r2SCAN+rVV10 gives AgBiTe$_{2}$ (P2$_{1}$2$_{1}$2$_{1}$) a shear modulus of 16 GPa and a Young's modulus of 43 GPa.